rutile TiO2 (P42/mnm, #136), +2.4% equibiaxial strain in (001), other strain components zero by DFT (PBEsol) → energy relative to the unstrained cell 15.26 meV/atom, mean in-plane stress, positive in tension 9.671 GPa
Nb2SrPbO6 (P4/mmm, #123), (001)-plane biaxial strain: +2.4% by PET-OMAD-S (machine-learned potential) → energy relative to the unstrained cell 17.28 meV/atom, mean in-plane stress, positive in tension 8.478 GPa